Calculated properties

According to r2SCAN meta-GGA, rhombohedral C3Nb3Ti [No. 160] has a calculated band-gap energy of 0.00 eV. According to r2SCANh, monoclinic Pt2Se5TeTi [No. 8] (on the lattice of ZrPt2Se5Te) has a calculated band-gap energy of 0.77 eV.